We ran rev-vdW-DF2 on Mo(NH3)(PF3)2 adsorbed on Mo/N-terminated β-Mo2N(001) (remark: some starts fell apart, so it may be short-lived) and found that its Mo-N bond length within the adsorbate is 2.27 Å.